Calculated properties

At the WC level, KLaTi2O6 in #225 (remark: doubtful: it includes the strain energy of another functional's geometry) shows an energy difference ΔE with respect to the Amm2 ordered configuration of 52.29 meV atom⁻¹.